DFT results

At the r2SCAN level, interstitial H in amorphous In-Ga-Zn oxide (In:Ga:Zn = 5:1:3) (mean over O sites bonded to 1 In + 2 Ga) (remark: a learned potential made the glass; not checked against measurements) shows an energy relative to the average O site (charge +1) of 0.10 eV.
At the HSE06 (relaxed in HSE06) level, self-localized holes in the peroxide configuration (q = +2) in an amorphous In-Ga-O network with 3 In to every 1 Ga (location: within a few Å of O (VBM site), original bonds: In 2.03 Å, In 2.05 Å, In 2.21 Å, Fermi level: CBM, reference: defect-free film) (remark: a learned potential made the glass; not checked against measurements, and a related check on crystals missed; one site in one model) shows a formation energy (charge +2) of 2.41 eV.